Simulation summary

Crystal & Symmetry & Case & Functional & Defect formation energy [eV] \\
\hline
CuCdAlS3 & No. 8 & neutral copper monovacancy, Cu-rich & DFT-r2SCAN & 0.49 \\
HoAgSe2 & No. 19 & neutral silver monovacancy, Ag-rich & r²SCAN+rVV10 & 0.54 \\
CaIn2P2 & P63/mmc & neutral In vacancy, In-rich & r²SCAN+rVV10 & 2.85 \\
TlGaTe2 & No. 140 & neutral thallium monovacancy, Tl-rich & r²SCAN+rVV10 & 1.06 \\
MgInI3 & No. 63 & neutral iodine monovacancy, I-rich & r²SCAN+rVV10 & 2.86 \\
Cu2ZnSnTe2Se2 & C2 & neutral Zn vacancy, Zn-rich & DFT-r2SCAN & 1.56 \\
Li2Cu4S3 & No. 12 & neutral copper monovacancy, Cu-rich & DFT-r2SCAN & -0.64 \\
ZnAlSbTe & No. 160 & neutral tellurium monovacancy, Te-rich & r²SCANh & 3.68 \\
ZrMoN2 & No. 62 & neutral nitrogen monovacancy, N-rich & DFT-r2SCAN & 2.25 \\
In2TeS4 & No. 87 & neutral sulfur monovacancy, S-rich & DFT-r2SCAN & 1.54 \\
ZnTi3N2 & P63/mmc & neutral N vacancy, N-rich & DFT-r2SCAN & 4.09 \\
L12 Fe3Pt & No. 221 & neutral iron monovacancy, Fe-rich & DFT-r2SCAN & 1.28 \\
beta-Cu2V2O7 & No. 15 & neutral oxygen monovacancy, O-rich & DFT-r2SCAN & 2.29 \\
o-CsCu5S3 & - & neutral copper monovacancy, Cu-rich & DFT-r2SCAN & -0.31 \\
Mn6Co5Ga & No. 65 & neutral cobalt monovacancy, Co-rich & DFT-r2SCAN & 1.78 \\
Cu2ZnIn2S5 & C2221 & neutral Zn vacancy, Zn-rich & DFT-r2SCAN & 2.63 \\
Ba2AuBi & No. 225 & neutral barium monovacancy, Ba-rich & r²SCAN+rVV10 & 3.48 \\
alpha-quartz SiO2 & P3221 & neutral O vacancy, O-rich & DFT-r2SCAN & 5.70 \\
BaPdS2 & No. 63 & neutral sulfur monovacancy, S-rich & DFT-r2SCAN & 2.13 \\
MgCdZnMnTi4O12 & No. 1 & neutral titanium monovacancy, Ti-rich & r²SCAN+U & 10.37 \\
ZnBe3Te4 & No. 121 & neutral tellurium monovacancy, Te-rich & r²SCAN+rVV10 & 3.93 \\
V3Si2O8 & P21/c & neutral O vacancy, O-rich & DFT-r2SCAN & 5.69 \\
Ba3BiN & No. 194 & neutral nitrogen monovacancy, N-rich & r²SCAN+rVV10 & 2.89 \\
ilmenite-type MnTiO3 & - & neutral oxygen monovacancy, O-rich & r²SCAN0 & 6.00 \\